We ran PBEsol on the (100) surface of In2AsSb [P4/nmm] (8.5 Å film) (remark: doubtful) and found that its density of states within about 0.2 eV of the Fermi level is 0.379 states/eV per atom.

When a (010)-oriented Pd3Cu2In surface [No. 65] (12.3 Å thick film) is calculated with HSE06, the density of states within about 0.2 eV of the Fermi level is 0.226 states/eV per atom.

We ran HSE06 on a (010)-cut slab of Au4AgSn (roughly 13 angstroms thick, using the ordered phase's crystallographic axes, outermost gold atoms replaced by indium) and found that its density of states within about 0.2 eV of the Fermi level is 0.263 states/eV per atom.

When a (100)-cut slab of Ru3CoAl4 (approx. thickness: 8 Å, orientation: {110} (parent cubic basis), substitution: Si for outermost Al) is calculated with PBEsol (remark: doubtful), the density of states within about 0.2 eV of the Fermi level is 0.605 states/eV per atom.

We ran HISS+SOC on NiAuSnSb [No. 156] and found that its density of states within about 0.2 eV of the Fermi level is 0.319 states/eV per atom and its mean Fermi velocity is 9.224 10⁵ m/s.

When a (110)-oriented FeCo5 surface [No. 123] (6.9 Å thick film) is calculated with HSE06 (remark: doubtful: the cells may be in different spin or electronic states, so their differences needn't come from the stated change), the density of states within about 0.2 eV of the Fermi level is 0.276 states/eV per atom, the spin polarisation near the Fermi level is -33.65 % and the largest spin moment on one atom is 3.320 μB.

We ran vdW-DF3-opt2 on the (010) surface of Ba6NO3F2 [C2/m] (11.7 Å film) and found that its density of states within about 0.2 eV of the Fermi level is 0.328 states/eV per atom.

When CrTiZrN3 [I4mm] is calculated with HSE06, the density of states within about 0.2 eV of the Fermi level is 0.262 states/eV per atom, the spin polarisation near the Fermi level is -9.56 % and the largest spin moment on one atom is 2.811 μB.